Simulation summary

Task: estimate the r2SCAN result for In5NP4 (I-4).
Answer: lattice constant a 9.027 Å and lattice constant c 5.722 Å

Q: What does HSE06 give for In2N5Sc2Y (C2/m)?
A: The theoretical band gap is 2.5 eV.

Q: What does r2SCAN give for a neutral In vacancy defect (site 1 of 2) in Al3GaIn2N6 (R3) (48-atom supercell)?
A: The mean outward shift of the defect site's first shell of neighbours is 0.030 Å and the largest shift of a host atom is 0.161 Å.

Q: What does r2SCAN give for a substitutional Ag impurity at the Zn site (9-fold site) in LaRh2Zn5 (Immm) (1 in every 20 substituted)?
A: The lattice constant a is 4.028 Å, the lattice constant b is 7.520 Å, the lattice constant c is 9.265 Å, the mean distance from the doped site to its 9 nearest neighbours is 2.783 Å and the change in volume per atom is 0.786 %.

Q: What does HISS give for a (110)-oriented surface of Au2ScZn (Fm-3m) (9.2 Å slab) (remark: doubtful)?
A: The work function is 4.1 eV.

Task: estimate the PBEsol+DMFT result for GeMnSc (P-62m).
Answer: theoretical band gap 0.0 eV

Q: What does r2SCAN give for a neutral Au vacancy defect in Au3Ca2Zn6 (P31m) (pure-element reservoirs, 33-atom supercell)?
A: The formation energy is 1.5 eV.

Task: estimate the LDA result for neutral interstitial Ti in AlCuTi6 (P-6m2) (24-atom supercell).
Answer: density of states within about 0.4 eV of the Fermi level 1.204 states/eV per atom

Q: What does PBEsol give for Co2Mo3RuSi3 (P3m1)?
A: The density of states within about 0.4 eV of the Fermi level is 0.578 states/eV per atom.

Task: estimate the vdW-DF3-opt1 result for a substitutional Se impurity at the S site in CS2V2 (R-3m) (1 in every 14 substituted) (remark: doubtful: it includes the strain energy of another functional's geometry).
Answer: substitution energy 0.5 eV

Task: estimate the OFR2 result for MnCoCuAl (F-43m).
Answer: density of states within about 0.4 eV of the Fermi level 0.613 states/eV per atom, spin polarisation near the Fermi level -26.80 % and largest spin moment on one atom 3.236 μB

Q: What does PBEsol give for a neutral Cs vacancy in CsCuZrSe3 (Cmcm) (36-atom cell)?
A: The theoretical widest gap near the Fermi level is 0.286 eV and the theoretical gap between filled and empty levels is 0.000 eV.

Q: What does rev-vdW-DF2 give for O8RhSSe (Cm)?
A: The magnetic moment is 0.1 μB/atom.

Task: estimate the mTASK result for a neutral As vacancy (site 3 of 4) in Ga2AlPAs2 (P3m1) (48-atom cell) (remark: doubtful).
Answer: net spin moment of the cell 1 μB

Task: estimate the PBEsol result for the (100) surface of Sr2CuO2ClBr (I4mm) (5.9 Å film).
Answer: density of states within about 0.2 eV of the Fermi level 0.350 states/eV per atom

Q: What does PBEsol give for a (100)-oriented surface of ordered Mg0.2Zn0.8Se (I-4) (18.0 Å slab)?
A: The theoretical smallest direct gap is 1.161 eV.

Task: estimate the r2SCAN result for Mg3SSe2 (Pm).
Answer: formation energy -1.5 eV/atom

Task: estimate the TM result for AlInGe2O7 (Imma).
Answer: hole mass (harmonic mean over directions) 1.576 m_e

Task: estimate the r2SCAN result for a substitutional O impurity at the F site in CrF6Ni (R-3) (1 in every 24 substituted).
Answer: net spin moment of the cell 1 μB and largest spin moment on one atom 1.822 μB

Q: What does HSE06 give for the (100) surface of Ta3Mo (I4/mmm) (6.9 Å film) (remark: doubtful: it includes the strain energy of another functional's geometry)?
A: The surface energy is 2.8 J/m2.

Q: What does HSE06 give for a (10-10)-oriented surface of Al6Au3Sr2 (P-62m) (13.7 Å slab)?
A: The theoretical band gap is 0.0 eV.

Q: What does r2SCAN give for a (10-10)-oriented surface of AlCTaZr (P6_3mc) (8.2 Å slab)?
A: The work function is 4.0 eV.

Task: estimate the PBEsol result for ordered Cd0.25Zn0.25Hg0.5Se0.75Te0.25 (Cm).
Answer: volume 28 Å³/atom

Q: What does vdW-DF3-opt1 give for a (010)-oriented surface of Al3HfNiRh2Zr2 (Amm2) (6.1 Å slab)?
A: The theoretical band gap is 0.0 eV.